Calculated properties

At the DFT-PBEsol level, In3Ni2 (P-3m1) shows a N(E) within ~0.4 eV of EF of 0.342 states/eV per atom.

According to r2SCAN+rVV10, the Zn6Ti (0001) surface (R-3m) (slab thickness = 20.7 Å) has a N(E) within ~0.2 eV of EF of 0.446 states/eV per atom.